Calculated properties

HSE06-D3(BJ)//r2SCAN+rVV10 predicts that H2O adsorbed on a full inhibitor layer of pivalic acid (bound by tBuCOOH + OH* → C5H9O2* + H2O; 3.3 per nm²) on amorphous HfO2 with 6.7 OH per nm² (1.19 nm² cell) (remark: r2SCAN+rVV10 missed its lab check on layers' densities and losses; includes a rearrangement of the surface; one patch of a glass that a learned potential made) has an energy of molecular adsorption, with negative values meaning bound of -0.85 eV.

transition-state theory on optB88-vdW//r2SCAN+rVV10 gives MoCl5 adsorbed on a full inhibitor layer of benzoic acid (bound by PhCOOH → C7H5O2* + ½ H2; 5.6 per nm²) on bare TiN(100) (1.78 nm² cell) (remark: not checked against measurements; each molecule is taken to wait as the bound ion; the adsorbed precursor is ionized, so this holds only at about one per cell; with estimated vibrations) an activation energy of non-dissociative desorption at 400 °C (Arrhenius) of 1.76 eV, a log10 of the first-order rate constant for molecular desorption in s⁻¹ at 250 °C of -0.2, a log10 of the first-order rate constant for molecular desorption in s⁻¹ at 400 °C of 3.7 and a log10 of the first-order rate constant for molecular desorption in s⁻¹ at 550 °C of 6.0.

rev-vdW-DF2//r2SCAN+rVV10 gives the reaction O-H* + MoCl5 → O-MoCl4* + HCl at a full inhibitor layer of octylphosphonic acid (bound by OctPO3H2 + OH* → PC8H18O3* + H2O; 4.1 per nm²), less one molecule per cell, on amorphous SiO2 with 4.1 OH per nm² (1.45 nm² cell) (remark: not checked against measurements; an unconfirmed saddle; one patch of a glass that a learned potential made; the reference layer relaxed to a lower form; the slab has a lower form) a transition-state level, with the zero of energy at the separated reactants of 0.61 eV, a surface reaction barrier starting from the adsorbed state of 1.36 eV and an E$_{TS}$(inhibited) − E$_{TS}$(uninhibited), each at its best site of 0.92 eV.

transition-state theory on r2SCAN+rVV10 predicts that the reaction Mo(MeCp)(CO)(NO)* + H2 → MoH(MeCp)(CO)(NO)* + H* (with that H on an atom that held the fragment, with further changes of bonds) on amorphous MoO3 with 4.1 OH per nm² (a model of molybdenum's native oxide), carrying the product of Mo(MeCp)(CO)2(NO) → Mo(MeCp)(CO)(NO)* + CO (1.46 nm² supercell, gas pressure 10 Pa) (remark: not checked against measurements; a spin crossing wasn't calculated; one patch of a glass that a learned potential made; the precursor's own reaction is doubtful) has an activation energy of the reaction from the adsorbed state, from the local Arrhenius slope at 250 °C of 1.06 eV, a log10 of the prefactor of the reaction from the adsorbed state in s⁻¹ at 250 °C of 11.0, a log k (base 10, k in s⁻¹) for the surface reaction from the adsorbed state at 250 °C of 0.7 and a base-10 logarithm of the per-site forward rate in s⁻¹ at 250 °C, assuming no reverse reaction of -7.2.

optB88-vdW//r2SCAN+rVV10 predicts that the reaction RuO4 → RuO3* + O* on (110)-oriented W with a (2×1) superstructure of O in threefold hollows (one O per two surface W atoms) (cell footprint 1.13 nm²) (remark: r2SCAN+rVV10 missed its lab check on barriers; a bond of the adsorbed molecule is much longer than in the gas; a higher saddle may lie on the way; a lower path may exist; includes a rearrangement of the surface; other bonds change too) has a surface reaction barrier starting from the adsorbed state of 0.27 eV.

transition-state theory on r2SCAN+rVV10 gives the reaction [C8H17O3P]H* + HfCp(NMe2)3 → [C8H17O3P]Hf(C5H5)(NMe2)2* + HNMe2 (HfCp(NMe2)3 = (cyclopentadienyl)tris(dimethylamido)hafnium) at a full inhibitor layer of octylphosphonic acid (bound by OctPO3H2 → PC8H18O3* + ½ H2; 5.7 per nm²), less one molecule per cell, on bare ruthenium(0001) (1.57 nm² supercell, gas pressure 10 Pa) (remark: not checked against measurements; from a constrained structure, not a true saddle; the final products' energy is unknown; the reference layer relaxed to a lower form; with estimated vibrations) a log10(r$_{net}$ / s⁻¹) per site at 150 °C, competing reactions neglected of -75.7, a log10(r$_{net}$ / s⁻¹) per site at 250 °C, competing reactions neglected of -62.6 and a log10(r$_{net}$ / s⁻¹) per site at 350 °C, competing reactions neglected of -53.6.

r2SCAN+rVV10 predicts that the reaction MoCl5 → MoCl5* (between the inhibitors) at a full inhibitor layer of aniline (bound by aniline → C6H6N* + ½ H2; 3.7 per nm²) on bare copper(110) (cell footprint 1.08 nm²) (remark: not checked against measurements; the adsorbed precursor is ionized, so this holds only at about one per cell; the top may be a constrained point on the way into the layer) has a surface reaction barrier starting from the adsorbed state of 0.34 eV.

transition-state theory on optB88-vdW//r2SCAN+rVV10 predicts that bis(N,N'-diisopropylacetamidinato)manganese adsorbed on amorphous Si3N4 with 4.3 NH2 and 4.3 NH per nm² (2.33 nm² cell) (remark: not checked against measurements; one patch of a glass that a learned potential made; the adsorbed molecule has a nearly broken bond; the slab has a lower form) has an activation energy of non-dissociative desorption at 250 °C (Arrhenius) of 1.36 eV, a log10 of the first-order rate constant for molecular desorption in s⁻¹ at 150 °C of 5.4, a log10 of the first-order rate constant for molecular desorption in s⁻¹ at 250 °C of 8.5, a log10 of the first-order rate constant for molecular desorption in s⁻¹ at 350 °C of 10.6 and a log10 of the first-order rate constant for molecular desorption in s⁻¹ at 450 °C of 12.1.